bare AlN(10-10), Al atom (in AlCl2; bonded to 2 Cl, and to 2 N and Al of the surface) of reacted AlCl3 (split into AlCl2 (on Al and N) and Cl (on Al)), coverage 1.08 per nm²
functional: PBEsol ΔSCF on r2SCAN+rVV10 geometries
remark: its lab check passed, but had no case like this; its calibration, in a metal, may not carry over; other products may be lower
Al 2p3/2 BE (vs. E_vac of the adsorbate-free surface, one-point calibration to experiment): 79.68 eV

monoclinic ZrO2 (P21/c), in-plane cell vectors of the polar phase's (001) plane scaled by +2% biaxial strain, own orientation of lowest energy
functional: HSE06 on r2SCAN+rVV10 geometries
remark: not checked against measurements
E_HOMO − E_HOMO(polar Pca2_1 film), anion-aligned: 0.05 eV
conduction-band-minimum shift from the polar Pca21 film's value, anion-aligned: -0.20 eV

gallium zinc oxide (amorphous, 5 Ga per 1 Zn), O atom (bonded to 3 Ga at 1.86 to 1.97 Å), defect-free, melt-quenched sample 1
functional: LAK on r2SCAN geometries
remark: such values missed their lab check; a learned potential made the glass
C_Q (e²qQ/h) of ¹⁷O: 5.22 MHz

c-In2O3, N_O-Ge_In complex, net charge 0, on the indium lattice site with 6 In–O bonds of 2.18 Å
functional: r²SCAN
Bader charge on a single In atom at 3.4 Å from the defect centre: 1.93 e
⟨q_Bader⟩ over 2 O atoms at 3.4 Å from the defect centre: -1.29 e
Bader charge on a single In atom at 3.5 Å from the defect centre: 1.93 e
Bader charge on a single O atom at 3.5 Å from the defect centre: -1.29 e
Bader charge on a single O atom at 3.7 Å from the defect centre: -1.29 e
Bader charge on a single In atom at 4.1 Å from the defect centre: 1.93 e

SiH3SiH2* dissociation into SiH3* and SiH2* on Ru(0001)
functional: harmonic transition-state theory on r2SCAN+rVV10//rev-vdW-DF2
remark: the same calculation in rev-vdW-DF2 missed its lab check on barriers
log10 of the site-normalized backward rate constant in s⁻¹ at unit coverages, 300 °C: 7.9

SiO2 in a low-density amorphous state, one HF molecule, at the top of the barrier in one periodic cell's bottleneck, closest contact 2.25 Å between H of the gas and O of the glass, opening centred 2.9 Å from the nearest atom of the undisturbed structure
functional: r2SCAN+rVV10
remark: the glass is a bond-switching model; a lower path may be missing
harmonic vibrational frequency of the guest's highest mode with the glass atoms frozen: 3980 cm^-1
harmonic wavenumber ν̃ of the 2nd highest guest mode in a rigid glass matrix: 430 cm^-1
harmonic wavenumber ν̃ of the 3rd highest guest mode in a rigid glass matrix: 100 cm^-1
harmonic wavenumber ν̃ of the 4th highest guest mode in a rigid glass matrix: 70 cm^-1
harmonic wavenumber ν̃ of the 5th highest guest mode in a rigid glass matrix: 50 cm^-1

O2_i molecule in a-In-Ga-Zn-O at an In:Ga:Zn atomic ratio of 3:1:1, void-adjacent site where it sits as triplet O2 in charge state 0, neither O bonded to a metal, EF at the CBM, relative to O2 gas
functional: HISS
remark: a learned potential made the glass; not checked against measurements, and a related check on crystals missed; without dispersion; one site in one model
defect formation energy, q = -2: -0.30 eV

gas-phase dissociative electron attachment e⁻ + Ti(C5Me5) → Ti⁻ + C5Me5
functional: PBE0-D3(BJ)//ωB97X-D3(BJ)
remark: not checked against measurements; a ground state's spin is unsure
0 K thermochemical limit for the reaction: 3.17 eV

adsorption of AlCl3 on Ta-terminated θ-TaN(0001) (bare), not dissociated, surface concentration 1.12E14 cm-2
functional: r2SCAN+rVV10
remark: this method missed its lab check; the surface is metastable, as it has a lower form; at best metastable, as a reacted form is lower in r2SCAN+rVV10
adsorption energy referenced to half a gas-phase Al2Cl6 molecule: -2.22 eV

NiAl (Pm-3m, No. 221), suspended 1.15 nm diameter [110]-oriented nanowire, 36-atom Al18Ni18 repeat unit
functional: PBEsol on rescaled r2SCAN geometries
remark: functionals differ widely on its moments; its moments gain little, and may vanish with more k-points
density of states at the Fermi level: 0.713 states/(eV atom)

*SiH3F → *SiH2F + *H over Mo(321)
functional: RPBE//rev-vdW-DF2
remark: it probably has a faster way to split
transition-state energy relative to the adsorbed reactant: 0.01 eV
transition-state energy referenced to the vapor-phase reactant: -1.73 eV

a 5-layer stack of InSe in AbbA BccB AbbA BccB AbbA stacking, sites lettered from the bottom, anions in capitals
functional: optB86b-vdW
remark: not checked against measurements
valence band maximum with respect to the top-surface vacuum level: -5.556 eV
energy of the conduction band bottom with the top-side vacuum level set to zero: -4.963 eV